Computed values

the gas-phase dissociative ionization e⁻ + SiFClBr2 → SiFClBr + Br⁺ + 2 e⁻ was studied in ωB97M-V//ωB97X-D3(BJ) (remark: not checked against measurements), where its thermodynamic threshold (T = 0 K) equals 15.68 eV.
the gas-phase dissociative ionization e⁻ + Si(nBu)F2 → Si(nBu)F⁺ + F + 2 e⁻ was studied in PBE0-D3(BJ)//ωB97X-D3(BJ) (remark: not checked against measurements), where its thermodynamic threshold (T = 0 K) equals 12.96 eV.
Within ωB97M-V//ωB97X-D3(BJ), dissociative ionization of gas-phase CF3SF5 by electron impact to give SF5CF2⁺ + F + 2e⁻ (parent molecule: trifluoromethylsulfur pentafluoride) (remark: not checked against measurements) is found to have a thermodynamic threshold (T = 0 K) of 14.24 eV.
Within PBE0-D3(BJ)//ωB97X-D3(BJ), the gas-phase ion-pair formation e⁻ + SeBr3 → SeBr2⁺ + Br⁻ + e⁻ (remark: not checked against measurements) is found to have a thermodynamic threshold (T = 0 K) of 6.49 eV.